DFT results

1. ordered Mg₀.₅Cd₀.₅Se₀.₅S₀.₅ (P3m1, #156): Boltzmann equation in r²SCAN+rVV10 off-diagonal share of the lattice thermal conductivity at 300 K from r2SCAN Boltzmann transport 0.71 %, κL anisotropy (max/min) at 300 K from the r²SCAN phonon BTE 1.45, lowest principal lattice thermal conductivity at 300 K from the phonon Boltzmann equation with r2SCAN force constants 6.96 W/mK, mean phonon Γ/ω at 300 K (r2SCAN BTE) 1.49 %, isotropic average of the lattice thermal conductivity tensor at 300 K (Boltzmann transport, r2SCAN meta-GGA) 9.04 W/mK
2. tristrontium aluminate (Sr₃Al₂O₆) (I4/mmm, #139): r2SCAN lattice thermal conductivity along the most conductive direction at 300 K (BTE, r2SCAN) 10.19 W/mK
3. Co₈Ge (I4/mmm, #139), (301) slab: r2SCAN surface energy σ 1.97 J m⁻²
4. AgGa5Te8 (P-42m): phonons at Γ and the response to a field (r²SCAN+rVV10) static relative permittivity supplied to AMSET 12.6, effective polar optical phonon energy 21 meV